compound & symmetry & system & functional & result \\
\hline
HgC4N2H4Br2 & C2/m & neutral bromine vacancy, 26-atom supercell, referenced to the pure elements & rVV10 & E_form 2.40 eV \\
Ba2Ag3Al4Sn & C222 & In substituting for Al (site 3 of 3), 1 in 12 & HSE06 hybrid DFT & substitution energy -0.29 eV \\
Ir2Cu2S5O & P1 & - & optPBE-vdW & electronic density of states near the Fermi level (within about 0.4 eV) 0.604 states/eV per atom \\
Ga8AsN7 & Fm-3m & - & r2SCAN meta-GGA & volume per atom 10.6 Å³ per atom \\